Computed values

When a neutral Zn vacancy in Cs2K2ZnSb2 (R-3m) (28-atom simulation cell, with respect to the elemental phases) is calculated with r²SCAN+D4, the E_f is 1.18 eV.

We ran r²SCAN+SOC on a neutral Zr-on-Hf antisite in HfZr3Bi4 (Pmmn) (32-atom simulation cell, with respect to the elemental phases) (remark: doubtful: it includes the strain energy of another functional's geometry) and found that its E_f is -0.43 eV.

We ran DFT-r2SCAN on a neutral S vacancy (site 3 of 3) in Zn6S5Se (C2) (36-atom cell, from the pure elements) and found that its E_f is 4.02 eV.

When a neutral Y interstitial in Y2TiPd9 (P4/mmm) (24-atom cell, from the pure elements) is calculated with DFT-HSE06 (remark: doubtful: it includes the strain energy of another functional's geometry), the E_f is 5.59 eV.

We ran MACE-MPA-0+D3(BJ) (machine-learned potential) on a neutral H interstitial defect in HfSnO4 (Cmmm) (48-atom simulation cell, with respect to the elemental phases) and found that its E_f is -0.44 eV.

We ran PET-MAD-S 1.6+D3(BJ) (machine-learned potential) on a neutral Cd vacancy (site 2 of 6) in Cd6SSeTe4 (Cm) (24-atom simulation cell, with respect to the elemental phases) and found that its E_f is 2.71 eV.

We ran DFT-r2SCAN on a neutral Se vacancy (site 1 of 4) in Cd5HgSe4Te2 (Cm) (36-atom simulation cell, with respect to the elemental phases) and found that its E_f is 2.90 eV.

We ran PET-OMAD-S (machine-learned potential) on a neutral W vacancy in WMo3N2 (P-4m2) (24-atom simulation cell, with respect to the elemental phases) and found that its E_f is 0.78 eV.

When a neutral H interstitial in CaInAlS4 (Cmcm) (28-atom cell, from the pure elements) is calculated with DFT-HSE06 (remark: doubtful: it includes the strain energy of another functional's geometry), the E_f is 1.46 eV.

We ran DFT-r2SCAN on a neutral H interstitial defect in Y3PtAu2In3 (P31m) (27-atom simulation cell, with respect to the elemental phases) and found that its E_f is -0.26 eV.

We ran BEEF-vdW on a neutral Li vacancy in Li6PO5Cl (F-43m) (52-atom simulation cell, with respect to the elemental phases) (remark: doubtful: it includes the strain energy of another functional's geometry) and found that its E_f is 4.47 eV.

We ran r²SCAN+rVV10 on a neutral Co vacancy (site 2 of 2) in Co4PtNi3 (Pmma) (32-atom simulation cell, with respect to the elemental phases) (remark: doubtful: it includes the strain energy of another functional's geometry) and found that its E_f is 1.70 eV.

We ran optB86b-vdW on a neutral Mg-on-Al antisite (12-fold site) in SrMg7Al5 (Cm) (26-atom cell, from the pure elements) (remark: doubtful: it includes the strain energy of another functional's geometry) and found that its E_f is 0.04 eV.

When a neutral Al vacancy (site 6 of 6) in Al6PAs3Sb2 (P3m1) (48-atom simulation cell, with respect to the elemental phases) is calculated with DFT-PBEsol (remark: doubtful), the E_f is 1.85 eV.

We ran DFT-PBEsol on a neutral Ru self-interstitial in SrCaRu2Ge2 (P4mm) (24-atom simulation cell, with respect to the elemental phases) and found that its E_f is 2.69 eV.

We ran DFT-PBEsol on a neutral Hg vacancy in HgAl2Po4 (I-4) (35-atom simulation cell, with respect to the elemental phases) (remark: doubtful) and found that its E_f is 1.12 eV.